Q: What does transition-state theory on rev-vdW-DF2//r2SCAN+rVV10 (no better than guessing on published processes) give for the initial uptake of bis(ethylcyclopentadienyl)ruthenium after the inhibitor pyridine (100 Pa; a full layer wherever it stays) on bare Mo(110) against SiOCH (modelled by methylated amorphous SiO2 with 2.8 Si-CH3 and 1.4 OH per nm²) (precursor partial pressure 10 Pa) (remark: this method missed its lab check on sticking probabilities; first steps on ideal surfaces, not a film's selectivity; one patch of a glass that a learned potential made; the limits are for a further step that takes 1 s or no time; the slab may have a lower form; this approach missed its lab check on selectivity; uptake on Mo(110) may be too high; uptake on SiOCH may be too high)?
A: The lower limit of log_10[R_uptake(Mo(110))/R_uptake(SiOCH)] at 150 °C is 0.9 and the orders of magnitude by which uptake on Mo(110) is faster than on SiOCH at 150 °C, upper limit is 3.9.